Computed values

Compound & Symmetry & Theory & Remark & Formation energy from the elements [eV per atom] \\
\hline
Pd$_2$TeS$_3$ & No. 7 & PET-MAD-S 1.6 (machine-learned potential) & doubtful: it relaxed to a cell whose proportions differ from the given one's by over 8% & -0.33 \\